When mercury incorporated on the silver sublattice in Ag2Ca5Cd (Fmmm) (1 in every 8 substituted) is calculated with v2-sregTM, the density of states within about 0.4 eV of the Fermi energy is 0.729 states/eV per atom.
We ran LDA on Cd substituting for Au (next to 2 In, 2 Sb and 2 Sn) in Au4InSnSb2 (I4/mmm) (1 in 16) and found that its density of states within about 0.4 eV of the Fermi energy is 0.469 states/eV per atom.
When tantalum incorporated on the ytterbium sublattice (3-fold site) in CdCu2Yb5 (Fmmm) (1 in every 20 substituted) is calculated with r2SCAN (remark: doubtful), the density of states within about 0.4 eV of the Fermi energy is 0.650 states/eV per atom.
We ran r²SCAN+SOC on hafnium incorporated on the titanium sublattice in PPt5Ti (P4/mmm) (1 in every 4 substituted) and found that its density of states within about 0.4 eV of the Fermi energy is 0.533 states/eV per atom.
When Pt substituting for Ir in Nb3Ir (Pm-3n) (25% Pt) is calculated with r2SCAN, the density of states within about 0.4 eV of the Fermi energy is 0.776 states/eV per atom.
We ran r2SCAN on a neutral H interstitial in NpAsS (P4/nmm) (24-atom cell) and found that its density of states within about 0.4 eV of the Fermi energy is 0.629 states/eV per atom, its spin polarization near EF is 67.15 %, its total spin moment ms of the cell is 28.08 μ_B and its maximum site-projected spin moment is 3.640 μ_B.
When a neutral gold vacancy (next to 12 Au, 1 Cu and 1 Sr) in Au11CuSr (P-1) (periodic cell with 26 atoms) is calculated with r²SCAN+D3(BJ)-ATM (remark: doubtful), the density of states within about 0.4 eV of the Fermi energy is 0.237 states/eV per atom.
We ran LDA on Ag3ScZn8 (P3m1) and found that its density of states within about 0.4 eV of the Fermi energy is 0.364 states/eV per atom.
When Y8C3NS4 (R-3m) is calculated with HSE06, the density of states within about 0.4 eV of the Fermi energy is 0.128 states/eV per atom.
When indium incorporated on the tin sublattice in Ba2O6ScSn (Fm-3m) (1 in every 4 substituted) is calculated with r2SCAN, the density of states within about 0.4 eV of the Fermi energy is 0.747 states/eV per atom.
When Al4PtSi (P4/mmm) is calculated with HSE12s, the density of states within about 0.4 eV of the Fermi energy is 0.245 states/eV per atom.
We ran vdW-DF-cx on Co2HfSi2 (I4/mmm) and found that its density of states within about 0.4 eV of the Fermi energy is 0.561 states/eV per atom.
We ran PBEsol on iridium incorporated on the titanium sublattice (3-fold site) in C5Ti8 (R-3m) (1 in every 16 substituted) and found that its density of states within about 0.4 eV of the Fermi energy is 0.504 states/eV per atom.
We ran SOGGA on a neutral titanium vacancy (site 2 of 3) in Al2C3Ta2Ti3 (R3m) (periodic cell with 40 atoms) and found that its density of states within about 0.4 eV of the Fermi energy is 0.371 states/eV per atom.
When MoTa2W9 (I4/mmm) is calculated with LDA, the density of states within about 0.4 eV of the Fermi energy is 0.425 states/eV per atom.
When a neutral zinc vacancy (next to 1 Co, 1 Mg and 12 Zn) in CoMgZn11 (P-1) (periodic cell with 26 atoms) is calculated with HISS (remark: doubtful: a label or description may not fit the structure that was computed), the density of states within about 0.4 eV of the Fermi energy is 0.227 states/eV per atom.
When silver incorporated on the magnesium sublattice in AuMgSc2 (P4/mmm) (dopant: Ag, 12.5%) is calculated with SOGGA, the density of states within about 0.4 eV of the Fermi energy is 0.772 states/eV per atom.
When Np4OS3 (Pm-3m) is calculated with r2SCAN, the density of states within about 0.4 eV of the Fermi energy is 1.248 states/eV per atom, the spin polarization near EF is 62.96 % and the maximum site-projected spin moment is 3.698 μ_B.
We ran r2SCAN on a neutral sulfur vacancy (next to 6 Zr) in CHfSZr (P-6m2) (periodic cell with 32 atoms) and found that its density of states within about 0.4 eV of the Fermi energy is 0.255 states/eV per atom.
When TiAgAl5 (Cm) is calculated with r2SCAN, the density of states within about 0.4 eV of the Fermi energy is 0.439 states/eV per atom.
We ran r2SCAN on Hf substituting for Sc in ScNi2In (Fm-3m) (1 in 8) and found that its density of states within about 0.4 eV of the Fermi energy is 0.642 states/eV per atom.
We ran r²SCAN+SOC on a neutral rhodium antisite on the hafnium site in Hf2Rh3Y (P4/mmm) (periodic cell with 24 atoms) and found that its density of states within about 0.4 eV of the Fermi energy is 0.674 states/eV per atom.
We ran PBEsol on a neutral Zr vacancy (next to 3 C and 3 N) in Hf2Zr3C2N3 (Cm) (30-atom cell) and found that its density of states within about 0.4 eV of the Fermi energy is 0.239 states/eV per atom.
When AlBaMg (P4/nmm) is calculated with WC, the density of states within about 0.4 eV of the Fermi energy is 0.751 states/eV per atom.